| Formula | System | Method | Remark | avg. ICOHP(Ge–Ge) of intact backbonds before modification (lifted surface Ge bound to 2 added I) [eV] | Post-modification mean ICOHP of intact back-bonds to Ge, for lifted surface Ge bonded to 2 added I [eV] |
|---|---|---|---|---|---|
| I/Ge(100), coverage 9.4 I nm⁻², adsorbed on the clean p(2×2) buckled-dimer reconstruction | 1.28 nm² surface cell | r²SCAN+rVV10 | a rebuilt layer, which a real surface needn't reach; from a provisional projection | -4.65 | -4.05 |